First-principles data

Formula  Symmetry  Case  Theory  Remark  Result
gaseous CHCCHCHCHO  -  10 Pa in 100 Pa of N2  unimolecular rate theory on ωB97M-V//PBE0-D3(BJ)  this method missed its lab check on main-group rates; faster routes may be missing  lg(k_upper / s⁻¹) at 100 °C, one-step unimolecular decomposition, sum over channels -30.5; lg(k_upper / s⁻¹) at 200 °C, one-step unimolecular decomposition, sum over channels -20.5; lg(k_upper / s⁻¹) at 300 °C, one-step unimolecular decomposition, sum over channels -13.9; lg(k_upper / s⁻¹) at 400 °C, one-step unimolecular decomposition, sum over channels -9.2; conservative (lower-bound) decomposition temperature, total one-step unimolecular rate of 0.01 s⁻¹ 650 °C
gas-phase reaction In(OSiMe3)3 → In(OSiMe3)2 + OSiMe3  -  -  ωB97M(2)//PBE0-D3(BJ)  not checked against measurements  bond-breaking enthalpy at 298 K 376.1 kJ mol⁻¹
bare Ru(0001) surface  -  reaction Ti(NMe2)4 → Ti(NMe2)3* + NMe2* (Ti(NMe2)4 = tetrakis(dimethylamido)titanium) at a full inhibitor layer of acetylacetone (enol) (bound by Hacac → C5H7O2* + ½ H2; 2.5 per nm²), 1.57 nm² cell, gas at 10 Pa  transition-state theory on rev-vdW-DF2//r2SCAN+rVV10  not checked against measurements; from a constrained structure, not a true saddle; the inhibitors move aside, over an unknown barrier; with estimated vibrations  log10[k(250 °C)/s⁻¹] for the adsorbed precursor state reacting -14.3
amorphous ternary oxide containing indium and zinc in a mole ratio of 1 to 3  -  Zn atom (bonded to 4 O at 1.92 to 2.05 Å) (the lower in coupling of 2 such), defect-free, quenched sample 2  LAK on r2SCAN geometries  such values missed their lab check; a learned potential made the glass  electric quadrupole interaction constant C_Q(⁶⁷Zn) -16.4 MHz
bare monoclinic ZrO2(-111)  -  etch step HF(g) → F (on 1 Zr) + H (on 1 O) (HF splitting its H-F bond, starting over Zr and O), 1.33 nm² cell  RPBE//r2SCAN+rVV10  not checked against measurements  adsorption energy E_ads prior to reaction, with negative values for exothermic adsorption 0.06 eV; reaction energy relative to the separated reactants -1.39 eV
polar orthorhombic (Pca21) Hf0.5Zr0.5O2 with Sn on 6.25% of the cation sites  -  (001) film at +2% biaxial strain, one quasi-random Hf15Zr15Sn2O64 cell, single domain, axis 1 the long one and 3 along the polarization as counted from fluorite  r²SCAN  not checked against measurements  piezoelectric modulus d33,f of a laterally clamped film along the surface normal -6.96 pm/V
GaAs (space group F-43m) doped with 6.9×10²⁰ cm⁻³ Mg occupying 3.12% of the Ga sublattice  -  periodic array of neutral dopants, at the undoped r2SCAN lattice, no spin-orbit coupling  r²SCAN  the same calculation in HSE06 missed its lab check  calculated change in Eg on adding as many holes to the undoped host in jellium 0.006 eV; optical bandgap increase of the undoped host with as many holes in a homogeneous neutralizing background 0.422 eV; optical effective mass of the undoped host with the same number of holes in a jellium background 0.411 m0; bare plasma frequency ωp of the pristine host at equal hole density in a uniform neutralising background 1.52 eV
first intermediate in the aqueous cleavage of the Si-O bond of SiF3-OSi(OH)3 (a cluster model of SiO2) by F⁻ with NH4⁺  -  3 further explicit waters, etchant at 1 mol/L, its parts already together, associative path; at this point: adduct  ωB97M-V/SMD//B3LYP-D4  -  Wiberg bond order (WBO) of the silicon–oxygen bond to the leaving group 0.69; central Si atomic charge (IAO) 2.05 e; IAO-derived partial atomic charge on the O being displaced -1.03 e
α-Al2O3  R-3c  interstitial Ir, net spin 0 μB at charge -1 and 1 μB at charge -2  HSE  the same atoms are lower as another defect; one vibration describes it poorly; such values missed their lab check  S (q = -1, from the q = -2 geometry) 84; effective harmonic phonon energy of the q = -1 potential energy curve in the -1/-2 configuration coordinate diagram 29 meV; effective harmonic phonon energy of the q = -2 potential energy curve in the -1/-2 configuration coordinate diagram 29 meV; emission FWHM at 0 K for hole capture in charge state -2 0.59 eV
SiHCl3 adsorbed on germanium (100)-(2×1) terminated with one Cl per dimer atom  -  coverage 0.78 per nm², intact  r2SCAN+rVV10  not checked against measurements  adsorption energy, defined as E(adsorbate/surface) − E(surface) − E(free adsorbate) -0.27 eV
the aqueous cleavage of the Si-Si bond of Si(SiH3)2(OH)-SiH3 (a cluster model of silicon) by NH2O⁻  -  3 further explicit waters, etchant at 1 mol/L, associative path  ωB97M-V/C-PCM//B3LYP-D4  this method missed its lab check  maximum Gibbs energy rise from the reactants or any minimum to a later transition state at 25 °C 35.2 kJ mol⁻¹; per-bond log10 TST rate (rate in s⁻¹) for 1 M etchant at T = 25 °C 6.6
bcc Mo(100) roughened by 0.25 monolayer of its own atoms on random lattice sites  -  mean of 2 samples, 159 Å² surface cell  PBEsol + Boltzmann transport  the same calculation in r2SCAN missed its lab check; the bare face reconstructs in this cell  surface diffuseness 1 − p (0 = fully specular) 0.791; one surface's contribution to (ρ − ρ0)d in a thick film 9.69 μΩ cm nm
methylated a-SiO2 representing SiOCH, with surface densities of 2.8 nm⁻² for Si-CH3 and 1.4 nm⁻² for OH  -  reaction C5H15N2OSi* + H* → C5H16N2OSi at a full inhibitor layer of tris(dimethylamino)(methyl)silane (bound by SiMe(NMe2)3 + H* → SiC5H15N2* + C2H7N; 0.7 per nm²), 1.45 nm² cell  rev-vdW-DF2//r2SCAN+rVV10  r2SCAN+rVV10 missed its lab check on layers' densities and losses; a higher saddle may lie on the way; from a constrained structure, not a true saddle; one patch of a glass that a learned potential made; the saddle may be that of another motion; the slab may have a lower form  activation barrier 5.64 eV
4H-carborundum  P63mc, #186  N substituting for C adjacent to O substituting for C, 4H polytype, charge +1, on the C site with 4 Si at 1.89 Å  r²SCAN  such values missed their lab check; the frozen core may make Si's shifts 10 to 20% too large  initial-state Si 2p BE shift vs. pristine bulk (one atom, 1.8 Å from defect center) 1.16 eV; initial-state Si 2p core-level binding-energy shift relative to the perfect crystal, averaged over 2 atoms 2.2 Å from the defect center 0.69 eV; initial-state Si 2p core-level binding-energy shift relative to the perfect crystal, averaged over 2 atoms 2.5 Å from the defect center 1.23 eV; initial-state Si 2p BE shift vs. pristine bulk (one atom, 3.1 Å from defect center) 0.64 eV; initial-state Si 2p BE shift vs. pristine bulk (one atom, 3.7 Å from defect center) 0.04 eV
hydrogen-terminated silicon (100) (2×1, one hydrogen per dimer atom) compared to amorphous SiO2 with 4.1 OH groups per square nanometer  -  initial uptake of HfCl4 after the inhibitor acetic acid (100 Pa; a layer with a one-molecule gap in each cell wherever it stays), precursor at 10 Pa  transition-state theory on ωB97M-V//r2SCAN+rVV10 (no better than guessing on published processes)  r2SCAN+rVV10 missed its lab check on sticking probabilities; first steps on ideal surfaces, not a film's selectivity; one patch of a glass that a learned potential made; the limits are for a further step that takes 1 s or no time; the slab has a lower form; this approach missed its lab check on selectivity; uptake on SiO2 may be too low  lower bound of the common logarithm of the H-terminated Si to SiO2 uptake-rate ratio at T = 150 °C -20.3; lower bound of the common logarithm of the H-terminated Si to SiO2 uptake-rate ratio at T = 250 °C -17.1; upper bound of log₁₀ of the uptake rate on hydrogen-terminated silicon relative to SiO2 at 150 °C -13.4; upper bound of log₁₀ of the uptake rate on hydrogen-terminated silicon relative to SiO2 at 250 °C -11.5
amorphous ternary oxide containing indium and zinc in a mole ratio of 1 to 2  -  In atom (neighbours O at 2.10, 2.16, 2.19, 2.20 and 2.23 Å; nearest metal Zn at 2.95 Å; 2.63 Å from the defect) at an O vacancy holding one H (charge 0; as H on metal; the missing O was bonded to 1 In and 3 Zn; nearest metals In at 1.9 Å, Zn at 1.9 Å, In at 2.4 Å, In at 2.6 Å and Zn at 3.2 Å)  LAK on r2SCAN geometries  a learned potential made the glass; it may ionize in a larger cell; this form is never the stable one in HSE06  atomic s spin population ρs in the PAW sphere 0.000 electrons; np↑ − np↓ within the atomic PAW sphere 0.000 electrons; d contribution to the atomic spin moment inside the PAW sphere 0.002 electrons
N on Se's site in free-standing monolayer SnSe (puckered)  -  -  HSE  not checked against measurements  uncharged-defect formation energy (μ from N2 gas and solid Se) 2.91 eV
β-trisilicon tetranitride  P63/m, #176  B substituting for Si adjacent to O substituting for N, in its lowest form at each charge  HSE  the pair may not be bound; its two charges lie on unlike sites or axes; not checked against measurements  CTL (0/-2) referenced to the valence band edge, cell volume changed hydrostatically by -1.5% 5.066 eV; CTL (0/-2) referenced to the valence band edge, cell volume changed hydrostatically by +1.5% 5.080 eV; thermodynamic transition level ε(0/-2) relative to the valence band maximum under -2% biaxial strain in the (001) plane 4.792 eV; thermodynamic transition level ε(0/-2) relative to the valence band maximum under +2% biaxial strain in the (001) plane 5.339 eV; CTL (0/-2) from the valence band edge at -1% strain, [100] uniaxial loading, most favourable orientation 5.052 eV; CTL (0/-2) from the valence band edge at +1% strain, [100] uniaxial loading, most favourable orientation 5.130 eV
the gas-phase dissociative electron attachment e⁻ + SnOBr2 → SnBr2 + O⁻  -  -  PBE0-D3(BJ)//ωB97X-D3(BJ)  not checked against measurements  reaction threshold energy from thermochemistry at 0 K 0.91 eV
gas-phase reaction Mo(CO)5 + SiF(OH)(OSiH3)2 → MoH(OSiF(OSiH3)2)(CO)5  -  second reactant: a molecular model of a silanol beside a fluoride; surface modeled: silica  r2SCAN-D4//ωB97X-D3(BJ)  not checked against measurements  enthalpy of the singlet transition state relative to the separated reactants at 298 K 61.8 kJ mol⁻¹
cubic indium(III) phosphide  F-43m, #216  O substituting for P adjacent to a P-on-In antisite, in its lowest form at each charge  HSE  -  (+/3+) level relative to the valence band maximum 0.20 eV
amorphous In-Ga-Zn-O (In:Ga:Zn = 2:1:1)  -  12 non-hydroxyl O atoms (those within 4 Å of the defect) at interstitial H (charge +1; as a hydroxyl; nearest metals Ga at 2.5 Å, Zn at 2.6 Å, In at 2.7 Å, Zn at 2.8 Å and In at 3.0 Å)  r²SCAN  not checked against measurements; a learned potential made the glass; includes a lasting rearrangement of the glass; without the cell's charged background, about 0.2 eV higher per unit of positive charge  average initial-state O 1s core-level binding energy shift relative to the same atoms in the defect-free structure 0.13 eV
adsorbate-free β-Ga2O3(010)  -  ligand transfer O* + MoF6 → O-MoF5* + F*, which hands F to a top Ga atom (originally bonded to 3 O), 1.37 nm² cell  r2SCAN+rVV10  not checked against measurements; the surface is metastable, as it has a lower form  reaction energy relative to the separated reactants -2.71 eV
elementary step SiCl3OCH(CH2N(CH3)2)(CH3)* → SiCl3* + dmap* over Si-terminated NiSi2(111)  -  dmap: 1-dimethylamino-2-propoxide  harmonic transition-state theory on RPBE//rev-vdW-DF2  a lower path, on which other bonds change too, may exist; only an estimate, as no saddle converged; the reactant is unbound in this method, so this means little  log10 of the forward rate constant in s⁻¹ at 200 °C -10.4; log10 of the forward rate constant in s⁻¹ at 300 °C -6.4; log10 of the forward rate constant in s⁻¹ at 400 °C -3.6